r2SCAN gives Pd8Zn2Se (space group Immm) a unscreened plasma energy of free electrons of 3.79 eV, a least unscreened plasma energy over polarisations of 3.56 eV, a plasmonic quality −ε1/ε2 at 633 nm of 0.19, a sunlight absorbed by an opaque piece of 39 %, a daylight through a 10 nm film of 24 % and a width of hyperbolic range of 0.00 eV.
r2SCAN+rVV10 gives Y2CuSb4 (space group P-4m2, tetragonal) a unscreened plasma energy of free electrons of 5.18 eV, a least unscreened plasma energy over polarisations of 2.17 eV, a lowest plasmon of 15.22 eV, a sunlight absorbed by an opaque piece of 43 %, a daylight through a 10 nm film of 37 % and a width of hyperbolic range of 0.21 eV.
r2SCAN predicts that BaPdZn (space group P-6m2, hexagonal) has a unscreened plasma energy of free electrons of 4.00 eV, a least unscreened plasma energy over polarisations of 3.28 eV, a lowest plasmon of 6.20 eV, a plasmonic quality −ε1/ε2 at 633 nm of 0.39, a sunlight absorbed by an opaque piece of 45 % and a daylight through a 10 nm film of 37 %.
r2SCAN predicts that LaYPt10 (space group Pmmm, orthorhombic) has a unscreened plasma energy of free electrons of 4.92 eV, a least unscreened plasma energy over polarisations of 4.25 eV, a lowest plasmon of 22.15 eV, a plasmonic quality −ε1/ε2 at 633 nm of 0.30, a sunlight absorbed by an opaque piece of 34 % and a daylight through a 10 nm film of 20 %.